Calculated properties

Calculations on Sr<sub>2</sub>NiIr<sub>3</sub>Ga<sub>4</sub> (P-4m2, #115) with r2SCAN yield a K<sub>0</sub> of 115 GPa.

Calculations on Bi<sub>2</sub>Pd(SeO<sub>3</sub>)<sub>4</sub> (P2<sub>1</sub>/c, #14) with r2SCAN yield a formation energy per atom of -0.96 eV per atom.

With r2SCAN+rVV10, we obtain for C<sub>16</sub>H<sub>15</sub>NO<sub>2</sub> (P1, #1) an average volume per atom of 9.2 Å3/atom.

With r2SCAN+rVV10, we obtain for RbK4AuP2 (P63/mmc, #194) a basal-plane hole effective mass of 3.0 m0 and a hole mass parallel to the c-axis of 9.9 m0.